DFT results

According to transition-state theory on ωB97M-V//r2SCAN+rVV10, the ligand transfer F* + SiCl4 → Cl* + SiFCl3, which hands Cl to the added Zr atom (originally bonded to 6 F; already with 2 Cl in place of as many F) on β-ZrF₄(100) bearing one additional ZrF₄ unit (1.54 nm² cell) (remark: r2SCAN+rVV10 missed its lab check on barriers; the products lie above the transition state) has a log10 of the pseudo-first-order rate constant in s⁻¹ per free site, from the gas at 1 Torr and 150 °C of -2.4, a log10 of the pseudo-first-order rate constant in s⁻¹ per free site, from the gas at 1 Torr and 250 °C of -1.9, a log10 of the pseudo-first-order rate constant in s⁻¹ per free site, from the gas at 1 Torr and 350 °C of -1.6, a log10 of the first-order rate constant in s⁻¹ for reaction of the adsorbed reactant at 150 °C of 2.1, a log10 of the first-order rate constant in s⁻¹ for reaction of the adsorbed reactant at 250 °C of 3.9 and a log10 of the first-order rate constant in s⁻¹ for reaction of the adsorbed reactant at 350 °C of 5.1.